Simulation summary

We ran MS-B86bl on the platinum tantalum telluride PtTa2Te6 (#12) and found that its average DOS within approximately ±0.2 eV of the Fermi level is 0.503 states/eV per atom.

When U2Ta intermetallic (#191) is calculated with OFR2, the average DOS within approximately ±0.2 eV of the Fermi level is 1.446 states/eV per atom and the mean carrier speed at the Fermi energy is 2.226 10⁵ m/s.

When RuPtNi3Al5 intermetallic (#99) is calculated with DFT-HSE06, the average DOS within approximately ±0.2 eV of the Fermi level is 0.229 states/eV per atom.

We ran DFT-PBEsol on the tantalum niobium cobalt silicide TaNbCo2Si4 (#115) and found that its average DOS within approximately ±0.2 eV of the Fermi level is 0.798 states/eV per atom.

When CdPt5Pd2 intermetallic (#139) is calculated with DFT-PBEsol, the average DOS within approximately ±0.2 eV of the Fermi level is 1.176 states/eV per atom.

When Zr3Ir2PdAl3 intermetallic (#189) (in the Zr3Co2PdAl3 lattice) is calculated with TPSS, the average DOS within approximately ±0.2 eV of the Fermi level is 0.402 states/eV per atom.

When NbRuFeIn intermetallic (#216) (+3% biaxial (001) strain at constant perpendicular cell length) is calculated with BEEF-vdW, the average DOS within approximately ±0.2 eV of the Fermi level is 0.293 states/eV per atom, the mean carrier speed at the Fermi energy is 1.716 10⁵ m/s, the strain energy per atom is 34.71 meV per atom and the ⟨σ_∥⟩ (tension positive) is 11.45 GPa.

We ran MS2 on bcc Cr (applied [001]–[110] shear of +4.5%) and found that its average DOS within approximately ±0.2 eV of the Fermi level is 0.604 states/eV per atom, its mean carrier speed at the Fermi energy is 5.795 10⁵ m/s, its strain energy per atom is 7.541 meV per atom and its shear stress is 5.191 GPa.

We ran DFT-r2SCAN on Ta2Mn3Al intermetallic (#65) (in the V2Mn3Al lattice) and found that its average DOS within approximately ±0.2 eV of the Fermi level is 0.460 states/eV per atom, its spin polarization near E_F is -84.59 % and its highest spin moment of any atom is 1.190 μB.

We ran N12 on the calcium zinc antimonide Ca2ZnSb2 (#12) ((010) biaxial strain, ε = +2%) and found that its average DOS within approximately ±0.2 eV of the Fermi level is 0.200 states/eV per atom.

When HfAu2 intermetallic (#139) (at 9 gigapascals) is calculated with DFT-r2SCAN, the average DOS within approximately ±0.2 eV of the Fermi level is 0.452 states/eV per atom and the mean carrier speed at the Fermi energy is 3.188 10⁵ m/s.

When YRu (P63/mmc) is calculated with DFT-HSE06, the average DOS within approximately ±0.2 eV of the Fermi level is 0.352 states/eV per atom, the mean carrier speed at the Fermi energy is 7.598 10⁵ m/s, the isotropic shear modulus μ (Hill approximation) is 41.94 GPa, the Hill Young's modulus E_H is 111.4 GPa, the elastic modulus C11 is 150.3 GPa and the elastic modulus C12 is 70.02 GPa.